First-principles data

Formula; Space group; Case; observed; Theory; Computed VBM–CBM gap [eV]
CH5NO2; Pc, No. 7; at p = 3 GPa; -; rVV10; 4.0
AuCuPt2; I4/mmm, No. 139; -; -; HSE12s; 0.0
C2MoN2Nb3; P4/mmm, No. 123; -; -; r2SCAN-L; 0.0
BLuRu3; Pm-3m, No. 221; -; -; r²SCAN; 0.0
tantala (Ta2O5); Cmmm, No. 65; -; Ta2O5 (phase not stated): band gap = 3.9 eV; AM05; 2.1
AgAuPd2Sn; P3m1, No. 156; -; -; r²SCAN; 0.0
F6KRhSr; P312, No. 149; -; -; OFR2; 2.2
CdHg3Te4; P-4m2; -; -; WC; 0.0